## monoclinic Cd4S3Se3Zn2 in No. 7, m/n superlattice, m = 2, n = 2
PET-OMAD-S (machine-learned potential) results
bulk modulus K: 58 GPa

## trigonal ordered Al0.5Ga0.5As in No. 156, m/n superlattice, m = 2, n = 2
GFN1-xTB (tight binding) results
bulk modulus K: 61 GPa

## hexagonal AuBaBi in No. 194
DFT (r2SCAN) results
bulk modulus K: 44 GPa

## orthorhombic ordered Ta0.5Nb0.5N in No. 44, m/n superlattice, m = 1, n = 1
MACE-MPA-0 (machine-learned potential) results
bulk modulus K: 337 GPa

## Ag2GaAlS4 in I-4
PET-OMAD-S (machine-learned potential) results
bulk modulus K: 70 GPa

## trigonal MoS2Se2W in No. 156, m/n superlattice, m = 4, n = 4
rVV10 results
bulk modulus K: 55 GPa

## monoclinic Cd2MgO4Zn in No. 8, m/n superlattice, m = 1, n = 1
MACE-MPA-0 (machine-learned potential) results
bulk modulus K: 100 GPa

## PdPtSi2 in P21/m, 1 + 1 superlattice
PET-MAD-S 1.6 (machine-learned potential) results
bulk modulus K: 156 GPa

## WMoCo3Ni3 in P3m1, 2 + 2 superlattice
MACE-MPA-0 (machine-learned potential) results
bulk modulus K: 235 GPa

## orthorhombic CoFeNi2Pd2Pt2 in No. 47, m/n superlattice, m = 1, n = 1
EAM (force field) results
bulk modulus K: 202 GPa

## orthorhombic Co6NiPd in No. 25, m/n superlattice, m = 1, n = 1
EAM (force field) results
bulk modulus K: 180 GPa

## orthorhombic Ge2PdPt in No. 26
MACE-MPA-0 (machine-learned potential) results
bulk modulus K: 128 GPa